DFT results

When an O atom (bonded to 2 In and 2 Zn at 2.00 to 2.35 Å) in amorphous InGaZnO4 of low density (5.53 g/cm³) (defect-free, quenched sample 1) is calculated with r²SCAN (remark: such values missed their lab check; a learned potential made the glass; the sign means little, as η is near 1), the ¹⁷O quadrupole coupling constant (C_Q) is -2.06 MHz and the electric field gradient asymmetry parameter is 0.99.
We ran LAK on r2SCAN geometries on an O atom (bonded to 3 In and 1 Ga; 3.79 Å from the defect) at an O vacancy holding one H (charge -1; as H on metal; the missing O was bonded to 4 In; nearest metals In at 1.7 Å, In at 1.9 Å, In at 2.2 Å, In at 3.1 Å and In at 3.7 Å) in amorphous mixed oxide of indium, gallium and zinc in the atomic proportions 10:1:1 (remark: such values missed their lab check; a learned potential made the glass; it may ionize in a larger cell; metals trap two of the electrons, and in HSE06 such forms are almost never as stable as charge +1) and found that its ¹⁷O quadrupole coupling constant (C_Q) is -1.95 MHz.